Within r2SCAN+rVV10, InGaAlSb<sub>3</sub> (space group Imm2) is found to have an elastic constant C<sub>44</sub> of 36.7 GPa, an elastic constant C<sub>55</sub> of 36.7 GPa and an elastic constant C<sub>66</sub> of 19.9 GPa.

Within r2SCAN+rVV10, Th5PSe4 (space group I4/mmm) is found to have an ε<sub>2</sub>^inter(0.5 eV) of 25, an ε<sub>2</sub>^inter(0.75 eV) of 46, an ε<sub>2</sub>^inter(1 eV) of 33, an ε<sub>2</sub>^inter(1.25 eV) of 17, an ε<sub>2</sub>^inter(1.5 eV) of 9.1 and an ε<sub>2</sub>^inter(2 eV) of 4.6.

Within r2SCAN, In<sub>3</sub>GeO<sub>6</sub> (space group Cmc2<sub>1</sub>) is found to have a Fermi-level density of states of 0.099 per eV per atom.

Within r2SCAN, L12 NbCo3 (space group Pm-3m) is found to have a Drude plasma frequency of 4.32 eV, a root mean square (RMS) electron velocity on the Fermi surface of 3.57 ×10⁵ m/s, an interconnect figure of merit ρλ of 11.0 ×10⁻¹⁶ Ω m² and a transport spin polarization of -38 %.

Within r2SCAN, SrMg3TiN4 (space group Cm) is found to have an elastic constant C<sub>46</sub> of 4.1 GPa.

Within r2SCAN+rVV10, Tl<sub>2</sub>Pu<sub>2</sub>TeSe<sub>6</sub> (space group C2/m) is found to have a mean Bader charge on thallium atoms of 0.57 e, a mean Bader charge on plutonium atoms of 1.72 e, a mean Bader charge on tellurium atoms of 0.94 e and a mean Bader charge on selenium atoms of -0.92 e.

Within r2SCAN, NiTi<sub>6</sub>N<sub>3</sub> (space group P2<sub>1</sub>/m) is found to have a CIELAB lightness L* of 77, a color coordinate a* of 0.00, a b* value of 3 and a CIELAB chroma of 3.

Fr2LiScF6 (space group Fm-3m) was studied in r2SCAN, where its formation energy equals -3.50 eV atom⁻¹.